We ran PET-MAD-S 1.6 (machine-learned potential) on the (001) surface of Hf5NbRu6 (Immm) (6.8 Å film) and found that its surface energy is 2.49 J/m2.